| Formula | Theory | Remark | Result |
|---|---|---|---|
| InxAl1−xP (x = 0.75)–InxAl1−xAs (x = 0.875) heterointerface grown on InP(001) | HSE06 + spin-orbit coupling | - | conduction band lineup (second layer measured from the first layer) -0.624 eV; valence band lineup (first layer measured from the second layer) -0.535 eV; calculated energy gap of the first layer 1.759 eV; calculated energy gap of the second layer 0.600 eV |
| Fd-3m SrPd2 (111) deposited on I-42d CuAlS2 (103) | r2SCAN+rVV10 | - | shortest distance across the interface 2.30 Å; interfacial dipole energy -2.72 eV |
| VPt2–AlN (0001) interface | r2SCAN with HSE06 band edges | this method failed its lab check | barrier height ΦBn 3.15 eV; barrier height ΦBp 2.46 eV |
| crystalline Pt3W on an amorphous Al2O3 substrate | r2SCAN with HSE06 band edges | a learned potential made the glass; doubtful | barrier height ΦBp 3.294 eV |
| InxGa1−xSb (x = 0.625)–InxAl1−xSb (x = 0.875) heterointerface grown on InAs0.25Sb0.75(001) | HSE06 + spin-orbit coupling | a layer has next to no gap | conduction band lineup (second layer measured from the first layer) 0.232 eV; valence band lineup (first layer measured from the second layer) 0.050 eV; calculated energy gap of the first layer 0.042 eV; calculated energy gap of the second layer 0.323 eV |
| PdSi–GaN (000-1) interface | r2SCAN | - | interfacial energy per unit area (γ_int) 1.01 J m-2 |
| I4/mmm In (101) deposited on P21/c As2S3 (010) | r2SCAN+rVV10 | this method failed a lab check: work of separation | work of separation per unit area 0.38 J m-2 |
| Im-3m Mo (100)/Fd-3m Lu2Ti2O7 (100) Schottky contact | r2SCAN+rVV10 with HSE06 band edges | this method failed a lab check: a barrier's change between two metals on one substrate | barrier height ΦBn 0.48 eV; barrier height ΦBp 3.79 eV |